Simulation summary

GeAl2O4 (Ama2, #40), neutral interstitial germanium, 42-atom supercell by DD-r2SCANH => calculated maximum bandgap in the neighbourhood of the Fermi energy 3.917 eV, calculated energy gap between occupied and unoccupied states 3.917 eV
AgCu9 (C2/m, #12), (100) surface, slab thickness = 12.1 Å by DFT-PBEsol => vacuum work function 4.41 eV